First-principles data

We ran r²SCAN+D3(BJ) on strontium zirconate (space group R-3c) and found that its computed electronic band gap is 4.27 eV.
When the Ni-Ag-Au-In compound Ni3AgAu2In6 (space group R-3) (biaxially strained by +4.5% in the (0001) plane) is calculated with HSE12, the mean atomic volume is 21.0 Å3/atom.
When Ca2 H2 Se1 (space group P-3m1) is calculated with DFT-HSE06, the D_calc is 2.857 g/cm^3, the average nearest-neighbor distance is 2.432 Å, the lattice parameter a is 4.050 Å, the lattice parameter c is 6.593 Å and the average nearest-neighbor distance at the 4-coordinate Ca site is 2.428 Å.
When the Mg-Sc-Pd compound Mg2ScPd2 (space group C2/m) is calculated with DFT-PBEsol, the D(E) averaged from about 0.2 eV below to about 0.2 eV above E_F is 0.483 states/eV per atom, the direction-averaged Drude plasma frequency is 4.021 eV and the direction-averaged ρλ is 16.27 10⁻¹⁶ Ω m².
When PtAu (space group R-3m) is calculated with DFT-r2SCAN, the D(E) averaged from about 0.2 eV below to about 0.2 eV above E_F is 0.528 states/eV per atom and the Fermi-surface average of v_F is 7.045 10⁵ m/s.
We ran DFT-HSE06 on the Hf-Rh-Ga compound HfRh2Ga (space group I4/mmm) and found that its compression modulus is 207 GPa.
We ran DFT-PBEsol on the calcium aluminum selenide Ca2Al2Se5 (space group Ima2) and found that its computed minimum direct band gap is 0.923 eV.
We ran DFT-HSE06 on the zinc indium tin nitride ZnIn2SnN4 (space group I-4) and found that its computed minimum direct band gap is 0.846 eV and its harmonic mean of the directional hole effective masses is 0.207 mₑ.